Ni5BeB2 (I4/mcm) by r2SCAN => bulk modulus B 230 GPa